{"formula": "Sc₂Hf₂Pd₉Pt₃", "sg": "I4/mmm, No. 139", "xc": "r²SCAN", "density of states within about 0.4 eV of the Fermi level [states/eV per atom]": 0.460}